Calculated properties

DD-RSH-CAM run on zircon (ZrSiO₄), substitutional Ge impurity at the Zr site (Ge_Zr) finished: minimum Ge–O interatomic distance in charge state +2 = 1.84 Å, off-centre displacement of the Ge atom at charge +2 = 0.52 Å, minimum Ge–O interatomic distance in charge state 0 = 1.90 Å, off-centre displacement of the Ge atom at charge 0 = 0.39 Å, minimum Ge–O interatomic distance in charge state -2 = 2.26 Å, off-centre displacement of the Ge atom at charge -2 = 0.01 Å